Simulation summary

As measured, Pb3O4 (P42/mbc) has a band gap of 2.1 eV (n-type). With DFT-r2SCAN, we obtain for a Sb-for-Pb substitution (Sb_Pb) (6-fold site) in Pb3O4 (red lead) (P42/mbc, No. 135) (1 in 12) a calculated largest energy gap near the Fermi level of 1.005 eV and a calculated gap between the highest occupied and lowest unoccupied levels of 0.000 eV.

With DFT-HSE06, we obtain for Cr substituting for Mn in BaMnF4 (Cmc21) (1 in 4) (remark: not the ground state; doubtful: two programs disagree under PBEsol) a calculated largest energy gap near the Fermi level of 3.594 eV and a calculated gap between the highest occupied and lowest unoccupied levels of 3.594 eV.

Calculations on YAgSSe (Cmm2, No. 35) with DFT-HSE06 yield a calculated largest energy gap near the Fermi level of 1.861 eV and a calculated gap between the highest occupied and lowest unoccupied levels of 1.861 eV.

Calculations on a P-for-S substitution (P_S) (site 5 of 6) in Cd3HgZn2S6 (P3m1, No. 156) (1 in 18) with DFT (LDA) yield a calculated largest energy gap near the Fermi level of 0.599 eV and a calculated gap between the highest occupied and lowest unoccupied levels of 0.000 eV.

Calculations on a Ce-for-Th substitution (Ce_Th) in K2SrThSe4 (P2/m, No. 10) (1 in 4) with DFT-r2SCAN yield a calculated largest energy gap near the Fermi level of 0.915 eV and a calculated gap between the highest occupied and lowest unoccupied levels of 0.915 eV.

With DFT-PBEsol, we obtain for a neutral Cd vacancy (V_Cd) (site 4 of 4) in Cd4Zn2Se5Te (Cm, No. 8) (36-atom cell) a calculated largest energy gap near the Fermi level of 0.717 eV and a calculated gap between the highest occupied and lowest unoccupied levels of 0.000 eV.

With DFT-HSE06, we obtain for a neutral Cu-on-Y antisite in LaYCu2O2Te2 (P4mm) (32-atom cell) (remark: doubtful: the moment doesn't fit the electron count, so bands are partly filled on this k-mesh) a calculated largest energy gap near the Fermi level of 1.922 eV, a calculated gap between the highest occupied and lowest unoccupied levels of 0.000 eV, a net μ_spin per cell of 1.508 Bohr magnetons and a maximum local spin moment of 0.164 Bohr magnetons.

Calculations on Ge substituting for P in HfP2S6 (Fdd2) (1 in 8) with DFT-HSE06 yield a calculated largest energy gap near the Fermi level of 2.976 eV and a calculated gap between the highest occupied and lowest unoccupied levels of 0.000 eV.